Calculated properties

Q: What does r²SCAN+rVV10 give for a full inhibitor layer of butanethiol (bound by BuSH → C4H9S* + ½ H2) on tungsten (110) surface with an ordered (2×1) oxygen adlayer in three-fold hollows at half-monolayer coverage (lateral cell area 1.70 nm², 5.3 molecules per square nanometre)?
A: The maximum opening diameter after the weakest-bound molecule is lost is 2.2 Å, the fractional coverage based on van der Waals radii is 0.99, the maximum gap diameter, d_max is 0.4 Å and the average layer height above the surface, taken at the molecules' uppermost atoms is 6.5 Å.

Task: estimate the r²SCAN+rVV10 result for a full inhibitor layer of iodoethane (bound by EtI → C2H5* + I*) on clean TiN(100) (lateral cell area 1.78 nm², 1.7 molecules per square nanometre) (remark: its electronic state is in doubt).
Answer: maximum opening diameter after the weakest-bound molecule is lost 8.2 Å, fractional coverage based on van der Waals radii 0.53, maximum gap diameter, d_max 5.0 Å and average layer height above the surface, taken at the molecules' uppermost atoms 3.8 Å

Task: estimate the r²SCAN+rVV10 result for a full inhibitor layer of CF3C2H4SH (bound by CF3C2H4SH + OH* → C3H4SF3* + H2O) on a-HfO2 (6.7 OH/nm²) (lateral cell area 1.19 nm², 3.3 molecules per square nanometre) (remark: one patch of a glass that a learned potential made).
Answer: maximum opening diameter after the weakest-bound molecule is lost 4.0 Å, fractional coverage based on van der Waals radii 0.89, maximum gap diameter, d_max 1.5 Å and average layer height above the surface, taken at the molecules' uppermost atoms 3.5 Å

Q: What does r²SCAN+rVV10 give for a full inhibitor layer of benzenethiol (bound by PhSH → C6H5S* + ½ H2) on clean molybdenum (110) surface (lateral cell area 1.54 nm², 2.0 molecules per square nanometre)?
A: The maximum opening diameter after the weakest-bound molecule is lost is 7.7 Å, the fractional coverage based on van der Waals radii is 0.80, the maximum gap diameter, d_max is 1.9 Å and the average layer height above the surface, taken at the molecules' uppermost atoms is 2.8 Å.

Task: estimate the r²SCAN+rVV10 result for a full inhibitor layer of trimethoxy(propyl)silane (bound by Si(nPr)(OMe)3 → SiC6H15O3* + ½ H2) on clean cobalt (0001) surface (lateral cell area 1.47 nm², 1.4 molecules per square nanometre) (remark: a molecule has in effect broken).
Answer: maximum opening diameter after the weakest-bound molecule is lost 6.9 Å, fractional coverage based on van der Waals radii 0.70, maximum gap diameter, d_max 3.4 Å and average layer height above the surface, taken at the molecules' uppermost atoms 5.5 Å

Task: estimate the r²SCAN+rVV10 result for a full inhibitor layer of pyridine (bound by pyridine → pyridine*) on disordered RuO2 layer on Ru(0001), with 3.8 OH per nm² (a model of ruthenium's native oxide) (1.57 nm² cell, 1.9 molecules per nm²) (remark: one more molecule would fit; one patch of a glass that a learned potential made).
Answer: maximum opening diameter after the weakest-bound molecule is lost 7.8 Å, fractional coverage based on van der Waals radii 0.42, maximum gap diameter, d_max 6.2 Å and average layer height above the surface, taken at the molecules' uppermost atoms 4.4 Å

Task: estimate the r²SCAN+rVV10 result for a full inhibitor layer of trimethoxy(phenyl)silane (bound by SiPh(OMe)3 + H* → SiC8H11O2* + CH4O) on a-Al2O3 (7.2 OH/nm²) (lateral cell area 1.11 nm², 1.8 molecules per square nanometre) (remark: one patch of a glass that a learned potential made; sensitive to the site; the full layer is bonded otherwise than a lone molecule; the slab has a lower form).
Answer: maximum opening diameter after the weakest-bound molecule is lost 5.1 Å, fractional coverage based on van der Waals radii 0.85, maximum gap diameter, d_max 2.3 Å and average layer height above the surface, taken at the molecules' uppermost atoms 4.2 Å

Q: What does r²SCAN+rVV10 give for a full inhibitor layer of butylphosphonic acid (bound by BuPO3H2 → PC4H10O3* + ½ H2) on clean distorted cubic-phase TaN(100) (lateral cell area 1.54 nm², 5.2 molecules per square nanometre) (remark: its electronic state is in doubt; r2SCAN+rVV10's magnetism here may be an artefact)?
A: The maximum opening diameter after the weakest-bound molecule is lost is 1.0 Å, the fractional coverage based on van der Waals radii is 1, the maximum gap diameter, d_max is 0.0 Å and the average layer height above the surface, taken at the molecules' uppermost atoms is 8.1 Å.

Task: estimate the r²SCAN+rVV10 result for a full inhibitor layer of butanethiol (bound by BuSH → C4H9S* + ½ H2) on Ru(0001) slab carrying a complete H adlayer in the fcc hollows (lateral cell area 1.57 nm², 4.4 molecules per square nanometre) (remark: the full layer is unfavourable at 200 °C and 100 Pa; this layer may not form).
Answer: maximum opening diameter after the weakest-bound molecule is lost 1.1 Å

Task: estimate the r²SCAN+rVV10 result for a full inhibitor layer of aniline (bound by aniline → C6H6N* + ½ H2) on clean tantalum (110) surface (lateral cell area 1.23 nm², 2.4 molecules per square nanometre).
Answer: maximum opening diameter after the weakest-bound molecule is lost 4.9 Å, fractional coverage based on van der Waals radii 0.88, maximum gap diameter, d_max 1.6 Å and average layer height above the surface, taken at the molecules' uppermost atoms 3.1 Å

Q: What does r²SCAN+rVV10 give for a full inhibitor layer of trimethoxy(propyl)silane (bound by Si(nPr)(OMe)3 + H* → SiC5H13O2* + CH4O) on (0001) surface of wurtzite CoO bearing 5.7 bridging OH groups per square nanometre, representing cobalt native oxide (lateral cell area 1.40 nm², 2.8 molecules per square nanometre) (remark: the layer with a gap isn't in its best packing)?
A: The maximum opening diameter after the weakest-bound molecule is lost is 3.7 Å.